Calculations on cubic Al₃BSb₄ (space group P4̄3m) with MACE-MPA-0 (machine-learned potential) yield an alloy formation enthalpy from the F4̄3m parent compounds BSb and AlSb of 90.40 meV per atom.